[ωB97M-V/SMD//B3LYP-D4] the aqueous cleavage of the Si-Si bond of Si(OSiH3)2(SiH3)-SiH3 (a cluster model of silicon under its native oxide) by water, 3 further explicit waters, in pure water, direct path with no adduct (remark: this method missed its lab check): gas-phase electronic part of the Gibbs energy barrier at 25 °C = 128.1 kJ/mol, continuum solvation part of the Gibbs energy barrier at 25 °C = -83.9 kJ/mol, zero-point part of the Gibbs energy barrier at 25 °C = -3.4 kJ/mol, thermal enthalpy part of the Gibbs energy barrier at 25 °C = -1.9 kJ/mol, entropic (-TΔS) part of the Gibbs energy barrier at 25 °C = 50.9 kJ/mol
[ωB97M-V/SMD//B3LYP-D4] first transition state in the aqueous oxidation of the Ge-Si bond of GeH2(SiH3)-SiH3 (a cluster model of SiGe) by HO2⁻, 3 further explicit waters, etchant at 1 mol/L, multistep oxidation; at this point: Si-O forms: Ge-Si Wiberg bond order (bond to the leaving group) = 0.99, intrinsic atomic orbital charge on the central Ge = 0.05 e, intrinsic atomic orbital charge on the leaving Si = 0.47 e
[r2SCAN+rVV10 on rescaled r2SCAN geometries] cubic cobalt aluminide (Pm3̄m, no. 221), B bound to the Co vacancy, 8 Al and 6 Co around B, counting Co vacancy formation relative to pure Co, B chemical potential set by its α-rhombohedral phase (remark: not checked against measurements; run without spin, though r2SCAN would give the crystal moments): solution energy (without zero-point energy) = 3.00 eV
[r2SCAN on r2SCAN+rVV10 geometries] Si(100)-(2×1), with one Cl on each dimer atom, C atom (in C2H6Ga; bonded to 3 H and Ga; one of 2 alike) of reacted GaMe3 (split into C2H6ClGa (with Cl from the slab, with no bond to the surface) and CH3 (on Si)), coverage 0.85 per nm² (remark: other products may be lower): Bader charge of C (ground state) = -0.38 e, Bader charge of C (with the core hole, counting its charge) = -1.23 e, adsorbate's gain of Bader electrons with the core hole (which overstates the charge transfer) = 0.18
[B2GP-PLYP-D3(BJ)//ωB97X-D3(BJ)] gas-phase dissociative electron attachment e⁻ + MoCl5(OMe2) → MoCl4(OMe2) + Cl⁻ (remark: not checked against measurements): thermochemical threshold energy at 0 K = -1.56 eV
[r2SCAN on r2SCAN+rVV10 geometries] H-covered Ru(0001) (θ = 1 ML, fcc sites), surface Ru atom (bonded to 2 H and 9 Ru, and to O of the adsorbate; level with the adsorbate-free surface's top heavy atom; one of 3 alike) beside reacted acetone (turned into C3H7O (with H from the slab, on Ru)), θ = 0.99 nm⁻² (remark: other products may be lower): Bader charge of Ru (ground state) = 0.30 e, Bader charge of Ru (with the core hole, counting its charge) = -0.03 e
[DFT (r2SCAN)] a-InGaZnO₄ at a low density of 5.53 g/cm³, O atom (bonded to 1 Ga and 2 Zn; 3.69 Å from the defect) at interstitial H (charge -1; as a hydroxyl; nearest metals Zn at 2.5 Å, Zn at 2.5 Å, Zn at 2.7 Å, Zn at 3.2 Å and Zn at 3.6 Å) (remark: such values missed their lab check; a learned potential made the glass; it may ionize in a larger cell; metals trap two of the electrons, and in HSE06 such forms are almost never as stable as charge +1; includes a lasting rearrangement of the glass): quadrupole coupling C_Q of ¹⁷O = 4.93 MHz, field-gradient asymmetry η = 0.58
[r2SCAN ΔSCF on HSE06 geometries] o-Hf₀.₅Zr₀.₅O₂(100) on a-SiO₂, O atom (bonded to 2 Hf at 2.11 to 2.27 Å and 2 Zr at 2.15 to 2.22 Å; 2.5 Å from the defect's centre; 5.0 Å into the orthorhombic Hf0.5Zr0.5O2 from the interface) at an O vacancy (charge 0; 5.7 Å into the orthorhombic Hf0.5Zr0.5O2 from the interface) in a stack (remark: atoms' shifts narrowly missed their lab check; one small model of the interface; the alloy is an ordered stand-in): core-level O 1s binding-energy shift (relative to the mean line inside the orthorhombic Hf0.5Zr0.5O2 without the defect) = 0.12 eV